## Mg2ScPd2 in P-3m1, (0001) surface, 11.0 Å film
rev-vdW-DF2 results
remark: doubtful
density of states N(E) averaged over approximately EF ± 0.2 eV: 0.571 states/eV per atom

## rhombohedral Ta4Nb2VC7 in R3m, Sn atom occupying a Ta lattice site (Sn_Ta) (site 3 of 4), Sn doping level: 8.33%
r2SCAN+SOC results
density of states N(E) averaged over approximately EF ± 0.4 eV: 0.350 states/eV per atom

## tetragonal Pd2InAl in P4/mmm
PBEsol results
remark: without LO-TO splitting
highest-frequency Γ mode without LO–TO splitting: 286 cm⁻¹

## trigonal SrFeOsO6 in P312
HSEsol results
remark: doubtful
V/N: 12.9 Å³ per atom

## tetragonal TaRu2Ge in I4/mmm, (100) surface, slab thickness = 4.1 Å
r²SCAN results
calculated band gap Eg: 0.00 eV

## orthorhombic Ni3Al2 in Fdd2, (100) surface, slab thickness = 4.2 Å
HSE06 results
calculated band gap Eg: 0.00 eV

## monoclinic Mg5Ag6Pb in C2/m
r²SCAN results
density: 7.153 g/cc
average nearest-neighbor distance ⟨dNN⟩: 2.824 Å
mean interatomic distance between lead and its 14 nearest neighbouring atoms: 3.170 Å

## Co2Al3 in I4/mmm, (001) surface, 14.1 Å film
PBEsol results
electron work function: 3.52 eV

## Rh2Ni2AsP in P4mm, Pt substituting for Rh (next to 1 P), 1 in 8
rVV10 results
density of states N(E) averaged over approximately EF ± 0.4 eV: 0.343 states/eV per atom

## monoclinic Rh3NiB2 in C2/m
HSE12s results
density of states N(E) averaged over approximately EF ± 0.4 eV: 0.412 states/eV per atom

## rhombohedral PdAl4Si in R-3m, (11-20) surface, slab thickness = 4.2 Å
PBEsol results
electron work function: 4.51 eV

## tetragonal HfNi2Si2 in I4/mmm, Mg atom occupying a Hf lattice site (Mg_Hf), 1/5 substitution
MACE-MPA-0 (machine-learned potential) results
substitution energy: 1.87 eV

## orthorhombic InAl3N4 in Amm2, neutral N vacancy (V_N) (next to 3 Al and 1 In), 32 atoms/cell
TM results
total magnetic moment per cell: 0.969 μ_B
highest spin moment of any atom: 0.084 μ_B

## monoclinic Na3B20 in P2/m
r²SCAN results
lattice constant a: 5.675 Å
b-axis lattice constant: 4.129 Å
lattice constant c: 9.735 Å

## trigonal RuCoCu in P-3m1, (10-10) surface, slab thickness = 8.9 Å
HSE06 results
magnetic moment: 1.10 μB/atom

## monoclinic Sc5AsSe5 in C2/m
MACE-MPA-0 (machine-learned potential) results
lowest q = 0 optical phonon frequency ν_opt (minus sign if imaginary): 68.46 cm⁻¹

## Ru4NiAl5 in P4/mmm
PBEsol results
calculated band gap Eg: 0.00 eV

## Pd5CuSn2 in Pbam
r²SCAN results
lattice constant a: 5.605 Å
b-axis lattice constant: 11.15 Å
lattice constant c: 4.019 Å

## CaLa2HfO6 in P21/c, (010) surface, 11.9 Å film
HISS+SOC results
remark: doubtful: it includes the strain energy of another functional's geometry
surface energy σ: 1.14 J/m2

## tetragonal BaGa3Al in I4mm, (100) surface, slab thickness = 11.4 Å
r²SCAN results
electron work function: 3.51 eV

## rhombohedral Hf2AlN in R-3m, neutral Al self-interstitial (Al_i), 28 atoms/cell
HISS results
density of states N(E) averaged over approximately EF ± 0.4 eV: 0.341 states/eV per atom

## Ir3Co4 in R3m, Ru substituting for Co (site 3 of 4), 6.25% Ru
MVS results
density of states N(E) averaged over approximately EF ± 0.4 eV: 0.988 states/eV per atom
spin polarization P close to the Fermi level: -43.16 %
total magnetic moment per cell: 33.06 μ_B
highest spin moment of any atom: 2.022 μ_B

## tetragonal Ba2MgS2I2 in I4/mmm
PET-MAD-S 1.6 (machine-learned potential) results
bulk elastic modulus: 33 GPa

## monoclinic KLiZnO2 in C2/m, (110) surface, slab thickness = 9.4 Å
PBEsol+U results
remark: doubtful: it includes the strain energy of another functional's geometry
surface energy σ: 0.98 J/m2